Simulation summary

| Formula | Space group | System | Method | Result | lab value |
|---|---|---|---|---|---|
| P3-NaVS2 | - | - | DFT-r2SCAN | highest spin magnetic moment among all atomic sites 1.818 Bohr magnetons | - |
| Rb2LiMoF6 | #225 | - | DFT-PBEsol | highest spin magnetic moment among all atomic sites 2.497 Bohr magnetons | - |
| MnFeAs2O7 | #5 | - | PBE+U | highest spin magnetic moment among all atomic sites 4.640 Bohr magnetons | - |
| pyrite cobalt disulfide | - | - | DFT-HSE06 | highest spin magnetic moment among all atomic sites 1.217 Bohr magnetons | ordered moment 0.9 μB (pyrite type, for Co, neutron diffraction and NMR) |
| VCr2O6 | #136 | - | DFT-PBEsol | highest spin magnetic moment among all atomic sites 2.207 Bohr magnetons | - |
| MnS | R-3m | -0.8% uniaxial strain along [0001] | DFT-PBE | highest spin magnetic moment among all atomic sites 4.035 Bohr magnetons; energy difference ΔE with respect to the unstrained lattice 0.395 meV atom⁻¹; longitudinal stress in uniaxial tension (+) or compression (−) -0.726 GPa | unstrained MnS (α, Fm-3m): ordered moment 5 μB (for Mn, low temperature, neutron diffraction) |
| NaCrW2O8 | #13 | - | PBE+U | highest spin magnetic moment among all atomic sites 2.920 Bohr magnetons | - |
| Sn2FeNbO6 | #25 | +0.8% uniaxial strain along [010] | rev-vdW-DF2 | highest spin magnetic moment among all atomic sites 3.881 Bohr magnetons; energy difference ΔE with respect to the unstrained lattice 0.281 meV atom⁻¹; longitudinal stress in uniaxial tension (+) or compression (−) 0.841 GPa | - |
| MnFeV2O7 | C2 | - | DFT-HSE06 | highest spin magnetic moment among all atomic sites 4.073 Bohr magnetons | - |
| barium monoferrite (BaFe2S4) | I4/m | - | DFT-PBE | highest spin magnetic moment among all atomic sites 2.595 Bohr magnetons | - |
| V2CrO3F6 | #9 | - | PBE+U | highest spin magnetic moment among all atomic sites 2.860 Bohr magnetons | - |
| BaEuSi4As4 | #105 | - | PBE+U | highest spin magnetic moment among all atomic sites 6.750 Bohr magnetons | - |